Task: estimate the r²SCAN result for the (010) face of orthorhombic AlIn₂ [Fddd] (9.7 Å film).
Answer: surface formation energy 0.50 J/m²

Q: What does GGA-PBEsol give for the (010) face of monoclinic BeCuGaSe₃ [Cm] (7.7 Å film)?
A: The surface formation energy is 0.43 J/m².

Task: estimate the r2SCAN+rVV10 result for the (112̄0) face of hexagonal C₂GeV₄Zn [P6̄m2] (5.9 Å film).
Answer: surface formation energy 2.87 J/m²

Task: estimate the r²SCAN result for the (010) face of monoclinic Mo₃Ta₅ [C2/m] (8.0 Å film).
Answer: surface formation energy 3.29 J/m²

Q: What does PET-OMat-S (machine-learned potential) give for the (100) face of tetragonal Cs₂F₄V [I4/mmm] (6.3 Å film) (remark: not the ground state)?
A: The surface formation energy is 0.35 J/m².

Q: What does EAM (force field) give for the (100) face of tetragonal ordered Ta₃W₀.₅Mo₀.₅ [I4/mmm] (6.9 Å film)?
A: The surface formation energy is 2.05 J/m².

Task: estimate the r2SCAN+SOC result for the (11-20) surface of Ga3B2NP4 [R3m] (3.4 Å film) (remark: doubtful: it includes the strain energy of another functional's geometry).
Answer: surface formation energy 0.56 J/m²

Task: estimate the SevenNet-0 (machine-learned potential) result for the (11-20) surface of Hf2AlN [R-3m] (7.9 Å film).
Answer: surface formation energy 1.71 J/m²